DFT-r2SCAN predicts that Li10Mg9Ta4O24 (P1) has a shear modulus of 92 GPa and a Young's modulus of 222 GPa. DFT-r2SCAN predicts that the ordered Ti5Ge1.5Si1.5(0001) surface (P-62m) has a surface energy of 1.98 J/m2. r2SCAN+rVV10 gives the (110) surface of AcSi2 (I41/amd) a surface energy of 0.99 J/m2. DFT-r2SCAN predicts that Na8Al6Si6O24S (P23) has a density of 2.13 g/cm³, an energy above competing phases of 7 meV/atom and a cohesive energy of 5.73 eV/atom. r2SCAN+rVV10 predicts that the monoclinic BaBiO3(111) surface (C2/m) has a surface energy of 0.81 J/m2. DFT-r2SCAN gives the La4Si4O13(010) surface (Pc) (remark: perhaps lowered by a distortion) a surface energy of 1.48 J/m2. DFT-r2SCAN gives Ti2BC (C2/m) a formation energy of -0.96 eV/atom. DFT-HSE06 gives Hf2Ti9SbO24 (P2) a volume of 10.7 Å³/atom.